aqueous cleavage of the Ge-H bond of GeH(GeH3)2-H (a cluster model of germanium) by water (helped by F⁻), with 3 extra water molecules treated explicitly, 1 mol L⁻¹ etchant, direct pathway involving no adduct
functional: r2SCAN-D4/SMD//B3LYP-D4
remark: this method missed its lab check; the change with temperature is unreliable; ωB97M-V's barriers for Ge and SiGe are far above those from measured etch rates
log10 of the Eyring rate constant per bond (s⁻¹) at 80 °C and 1 M etchant: -10.0

Zn-O bond cleavage in Zn(OH)(H2O)2-OGa(OH)2(H2O) (a cluster model for In, Ga, Zn or Sn oxides such as IGZO or ITO) by OH⁻ in aqueous solution, hydrolysis in 1 M etchant with 3 extra explicit solvent waters
functional: r2SCAN-D4/SMD//B3LYP-D4
remark: this method missed its lab check; the change with temperature is unreliable; the metal has fewer neighbors than in many solids, so may react far more easily than its film; the metal may hold too few waters; ωB97M-V's barriers on metals are below measured ones; forms with a further bridge, which can be much lower, were left out
log10 of the Eyring rate constant per bond (s⁻¹) at 80 °C and 1 M etchant: 8.9